First-principles data

crystal  symmetry  case  method  remark  result
tetragonal InIr2Nb2Sb  I-42d  conduction-band electrons  r²SCAN + SOC  The undoped crystal's own electrons and holes change the coefficient by 10 μV/K or more up to 10¹⁸ per cm³ at 600 K and up to 10¹⁹ at 900 K, and the second set's often at heavier doping and lower temperature too. Those values hang on the gap, and on giving electrons and holes the same relaxation time. HSE06 gives these bands a gap of 1.00 eV  thermopower at 900 K for a doping level of 1e+18 cm⁻³ -176 μV K⁻¹; thermopower at 900 K for a doping level of 1e+19 cm⁻³ -360 μV K⁻¹; thermopower at 900 K for a doping level of 1e+20 cm⁻³ -222 μV K⁻¹; thermopower at 900 K for a doping level of 1e+21 cm⁻³ -79 μV K⁻¹
monoclinic HgC4N2H4Cl2  C2/m  p-type transport  r²SCAN + SOC  -  thermopower at 900 K for a doping level of 1e+18 cm⁻³ 796 μV K⁻¹; thermopower at 900 K for a doping level of 1e+19 cm⁻³ 598 μV K⁻¹; thermopower at 900 K for a doping level of 1e+20 cm⁻³ 401 μV K⁻¹; thermopower at 900 K for a doping level of 1e+21 cm⁻³ 211 μV K⁻¹
HfS2  P63/mmc  electrons  HSE06 + SOC  -  thermopower at 900 K for a doping level of 1e+18 cm⁻³ -693 μV K⁻¹; thermopower at 900 K for a doping level of 1e+19 cm⁻³ -495 μV K⁻¹; thermopower at 900 K for a doping level of 1e+20 cm⁻³ -300 μV K⁻¹; thermopower at 900 K for a doping level of 1e+21 cm⁻³ -131 μV K⁻¹
monoclinic PdSiSe3  C2/m  p-type transport  r²SCAN + SOC  The undoped crystal's own electrons and holes change the coefficient by 10 μV/K or more up to 10¹⁸ per cm³ at 900 K, and the second set's often at heavier doping and lower temperature too. Those values hang on the gap, and on giving electrons and holes the same relaxation time. r2SCAN usually makes a gap too narrow. HSE06 gives these bands a gap of 1.82 eV  thermopower at 900 K for a doping level of 1e+18 cm⁻³ 475 μV K⁻¹; thermopower at 900 K for a doping level of 1e+19 cm⁻³ 592 μV K⁻¹; thermopower at 900 K for a doping level of 1e+20 cm⁻³ 399 μV K⁻¹; thermopower at 900 K for a doping level of 1e+21 cm⁻³ 210 μV K⁻¹
tetragonal CdSb2  I4122  conduction-band electrons  HSE06 + SOC  -  thermopower at 900 K for a doping level of 1e+18 cm⁻³ -147 μV K⁻¹; thermopower at 900 K for a doping level of 1e+19 cm⁻³ -217 μV K⁻¹; thermopower at 900 K for a doping level of 1e+20 cm⁻³ -110 μV K⁻¹
monoclinic SnCaBa2S4  P2/m  conduction-band electrons  HSE06 + SOC  -  thermopower at 900 K for a doping level of 1e+18 cm⁻³ -656 μV K⁻¹; thermopower at 900 K for a doping level of 1e+19 cm⁻³ -458 μV K⁻¹; thermopower at 900 K for a doping level of 1e+20 cm⁻³ -265 μV K⁻¹; thermopower at 900 K for a doping level of 1e+21 cm⁻³ -106 μV K⁻¹
cubic ordered Sn0.5Si0.5F3  Fm-3m  conduction-band electrons  HSE06 + SOC  -  thermopower at 900 K for a doping level of 1e+18 cm⁻³ -723 μV K⁻¹; thermopower at 900 K for a doping level of 1e+19 cm⁻³ -524 μV K⁻¹; thermopower at 900 K for a doping level of 1e+20 cm⁻³ -328 μV K⁻¹; thermopower at 900 K for a doping level of 1e+21 cm⁻³ -143 μV K⁻¹
rhombohedral ordered Hg0.5Zn0.5O  R-3m  p-type transport  r²SCAN + SOC  The undoped crystal's own electrons and holes change the coefficient by 10 μV/K or more up to 10¹⁸ per cm³ at 900 K, and the second set's often at heavier doping and lower temperature too. Those values hang on the gap, and on giving electrons and holes the same relaxation time. r2SCAN usually makes a gap too narrow. HSE06 gives these bands a gap of 2.28 eV  thermopower at 900 K for a doping level of 1e+18 cm⁻³ 656 μV K⁻¹; thermopower at 900 K for a doping level of 1e+19 cm⁻³ 653 μV K⁻¹; thermopower at 900 K for a doping level of 1e+20 cm⁻³ 457 μV K⁻¹; thermopower at 900 K for a doping level of 1e+21 cm⁻³ 259 μV K⁻¹
monoclinic Zn2HgSe3  Cc  p-type transport  HSE06 + SOC  -  thermopower at 900 K for a doping level of 1e+18 cm⁻³ 660 μV K⁻¹; thermopower at 900 K for a doping level of 1e+19 cm⁻³ 463 μV K⁻¹; thermopower at 900 K for a doping level of 1e+20 cm⁻³ 272 μV K⁻¹; thermopower at 900 K for a doping level of 1e+21 cm⁻³ 116 μV K⁻¹
tetragonal La2GeMoO8  I-4  conduction-band electrons  r²SCAN + SOC  -  thermopower at 900 K for a doping level of 1e+18 cm⁻³ -802 μV K⁻¹; thermopower at 900 K for a doping level of 1e+19 cm⁻³ -604 μV K⁻¹; thermopower at 900 K for a doping level of 1e+20 cm⁻³ -405 μV K⁻¹; thermopower at 900 K for a doping level of 1e+21 cm⁻³ -208 μV K⁻¹
AgAs2  P21/c  electrons  HSE06 + SOC  -  thermopower at 900 K for a doping level of 1e+18 cm⁻³ -579 μV K⁻¹; thermopower at 900 K for a doping level of 1e+19 cm⁻³ -468 μV K⁻¹; thermopower at 900 K for a doping level of 1e+20 cm⁻³ -278 μV K⁻¹; thermopower at 900 K for a doping level of 1e+21 cm⁻³ -113 μV K⁻¹
PbZrO3  R-3c  electrons  HSE06 + SOC  -  thermopower at 900 K for a doping level of 1e+18 cm⁻³ -664 μV K⁻¹; thermopower at 900 K for a doping level of 1e+19 cm⁻³ -466 μV K⁻¹; thermopower at 900 K for a doping level of 1e+20 cm⁻³ -274 μV K⁻¹; thermopower at 900 K for a doping level of 1e+21 cm⁻³ -121 μV K⁻¹
triclinic MoTe4Br  P-1  conduction-band electrons  HSE06 + SOC  -  thermopower at 900 K for a doping level of 1e+18 cm⁻³ -678 μV K⁻¹; thermopower at 900 K for a doping level of 1e+19 cm⁻³ -487 μV K⁻¹; thermopower at 900 K for a doping level of 1e+20 cm⁻³ -291 μV K⁻¹; thermopower at 900 K for a doping level of 1e+21 cm⁻³ -108 μV K⁻¹
Ba3Ga2Sb4  C2/m  holes  r²SCAN + SOC  The undoped crystal's own electrons and holes change the coefficient by 10 μV/K or more up to 10²⁰ per cm³ at 300 K, up to 10²¹ at 600 K and up to 10²¹ at 900 K, and the second set's often at heavier doping and lower temperature too. Those values, of which some even have their sign reversed, hang on the overlap, and on giving electrons and holes the same relaxation time. r2SCAN can close a real gap. HSE06 gives these bands no gap  thermopower at 900 K for a doping level of 1e+18 cm⁻³ 2 μV K⁻¹; thermopower at 900 K for a doping level of 1e+19 cm⁻³ 3 μV K⁻¹; thermopower at 900 K for a doping level of 1e+20 cm⁻³ 8 μV K⁻¹; thermopower at 900 K for a doping level of 1e+21 cm⁻³ 40 μV K⁻¹
rhombohedral TaSr3LiO6  R-3c  p-type transport  HSE06 + SOC  -  thermopower at 900 K for a doping level of 1e+18 cm⁻³ 843 μV K⁻¹; thermopower at 900 K for a doping level of 1e+19 cm⁻³ 644 μV K⁻¹; thermopower at 900 K for a doping level of 1e+20 cm⁻³ 446 μV K⁻¹; thermopower at 900 K for a doping level of 1e+21 cm⁻³ 250 μV K⁻¹
Ge8Se7S  P-1  holes  r²SCAN + SOC  The undoped crystal's own electrons and holes change the coefficient by 10 μV/K or more up to 10¹⁸ per cm³ at 900 K, and the second set's often at heavier doping and lower temperature too. Those values hang on the gap, and on giving electrons and holes the same relaxation time. r2SCAN usually makes a gap too narrow. HSE06 gives these bands a gap of 1.39 eV  thermopower at 900 K for a doping level of 1e+18 cm⁻³ 555 μV K⁻¹; thermopower at 900 K for a doping level of 1e+19 cm⁻³ 492 μV K⁻¹; thermopower at 900 K for a doping level of 1e+20 cm⁻³ 298 μV K⁻¹; thermopower at 900 K for a doping level of 1e+21 cm⁻³ 124 μV K⁻¹